Simulation summary

- Al3Zr in I4/mmm, free-standing 0.71 nm thick (110) film, D023 structure, 5 atomic layers, both faces Al-terminated: RPBE on rescaled r²SCAN geometries (remark: this method missed its lab check on elements' work functions) work function 3.99 eV
- bare (0001) surface of α-Al2O3, Al atom (bonded to C and 2 Cl, and to 3 O of the surface) of intact adsorbed AlMeCl2, surface concentration Γ = 0.73 nm⁻²: HSE06 ΔSCF on r²SCAN+rVV10 geometries (remark: not checked against measurements) core-level Al 2p3/2 binding-energy shift (relative to Al bonded to C and 2 Cl in gaseous AlMeCl2) -1.26 eV
- the reactant complex of the gas-phase protolysis CoCl2 + CH3OH → Co(CH3O)Cl + HCl, quartet: ωB97X-D3(BJ) Co-Cl distance (bond that the reaction breaks) 2.16 Å, Co-Cl Mayer bond order (bond that the reaction breaks) 0.94, H-O distance (bond that the reaction breaks) 0.97 Å, H-O Mayer bond order (bond that the reaction breaks) 0.95, Co-O distance (bond that the reaction forms) 2.06 Å, Co-O Mayer bond order (bond that the reaction forms) 0.31
- silicon vacancy close to the Si(111)/SiO2 interface, 1.9 Å into Si from interface 1, 4-fold Si-coordinated site: r2SCAN (remark: one site in one model; a lower electronic state wasn't relaxed; a nearby site is lower; a lower state of another sort isn't counted; the same calculation in HSE06 missed its lab check) effective correlation energy U (charge +1) 0.19 eV
- HfZrO4 in Pc, C on O's site next to N on O's site, polar orthorhombic phase, Hf and Zr in alternate (001) planes, charge 0, spin 1/2, on the O site with 2 Hf and 2 Zr at a mean 2.19 Å and the O site with 2 Hf and 2 Zr at a mean 2.19 Å, about C1 symmetry, nucleus: Zr with 6 O at 2.01 to 2.77 Å, 1 N at 2.17 Å and 1 C at 2.20 Å, 2.2 Å from the atom with the most spin: HSE06 (remark: the isotropic part lacks core polarization) axial ⁹¹Zr hyperfine coupling b (A∥ = a + 2b) -0.62 MHz
- gaseous SnCl4(thf), name: tetrachloro(tetrahydrofuran)tin: binary-encounter-Bethe (BEB) theory on Hartree-Fock orbitals with an ωB97M-V threshold (remark: this method missed its lab check) peak total electron-impact ionization cross section 25.8 Å²
- the reaction MoCp2Cl2* → Mo(cyclo[CCHCHCHCH])CpCl2* + H* on Mo(110) precovered with 11.4 O per nm², 1.75 nm² cell: r²SCAN+rVV10//rev-vdW-DF2 (remark: the same calculation in rev-vdW-DF2 missed its lab check on clean surfaces' barriers; the layer has a lower arrangement that the search missed; the layer rearranges into a higher form than its reference, and a lower one may exist) activation barrier from the adsorbed reactant 1.47 eV
- an O vacancy near the interface of amorphous SiO2 on monolayer MoS2, 4.0 Å into the amorphous SiO2 from interface 2, at a site bonded to 2 Si: HSE06+D3(BJ) (remark: one site in one model; one charge is only metastable; this method missed its lab check) transition level above valence band of amorphous SiO2 (+2/0) 2.41 eV, transition level below conduction band of amorphous SiO2 (+2/0) 5.07 eV, transition level above valence band of monolayer MoS2 (+1/0) -0.55 eV, transition level below conduction band of monolayer MoS2 (+1/0) 2.67 eV, transition level above valence band of amorphous SiO2 (+1/0) 2.20 eV, transition level below conduction band of amorphous SiO2 (+1/0) 5.27 eV
- H3PO4 attack on a Ti(OH)F2-OTi(OH)3 cluster representing TiO2 with Ti–O bond rupture in aqueous medium, plus 3 explicit H2O, etchant conc. 1 M, route beginning with attachment of the incoming group to the metal: r²SCAN-D4/SMD//B3LYP-D4 (remark: this method missed its lab check; includes the metal's uptake of water; the metal may hold too few waters; forms with a further bridge, which can be much lower, were left out) Gibbs energy of the third intermediate relative to the separated reactants (with the bond whole and a new group other than water on the metal, 25 °C) -36.6 kJ/mol, Gibbs energy of the fourth transition state relative to the separated reactants (Ti-O breaks, 25 °C) -10.1 kJ/mol, Gibbs energy of the product complex relative to the separated reactants (25 °C) -33.1 kJ/mol
- elementary step CH3CH2I* → C2H5* + I* on Cl-covered Rh(111) with 6.0 preadsorbed Cl atoms per nm², surface cell area 1.01 nm²: harmonic transition-state theory on r²SCAN+rVV10//rev-vdW-DF2 (remark: the same calculation in rev-vdW-DF2 missed its lab check on clean surfaces' barriers; any barrier to entering the layer is left out; the slab's lower magnetic state isn't used) log10 of the reaction probability per collision from the gas (300 °C, if the layer doesn't block it) -2.0
- vacuum-separated ZrO2 (100) slab containing 6 cation planes and constructed from the nonpolar orthorhombic structure (space group Pbcn), bare slab, Miller indices for a 5.0 × 5.6 × 5.2 Å cell: r²SCAN+rVV10 (remark: not checked against measurements; the Pbcn crystal isn't quite a minimum; it may have no barrier to the lower form; only metastable) mean bond length of O bound to 2 cations (at the surface) 2.02 Å, mean Bader charge of O bound to 2 cations (at the surface) -1.25 e, mean bond length of O bound to 3 cations (at the surface) 2.16 Å, mean Bader charge of O bound to 3 cations (at the surface) -1.36 e
- low quartz (silicon(IV) oxide), Ir in an interstitial position (Ir_i), charge +3, atom: Si with 4 O at 1.56 to 1.71 Å, 2.8 Å from the defect: HSE06 ΔSCF on r²SCAN geometries (remark: such values missed their lab check; the frozen core may make Si's shifts 10 to 20% too large) core-level Si 2p binding-energy shift (relative to the perfect crystal) 3.43 eV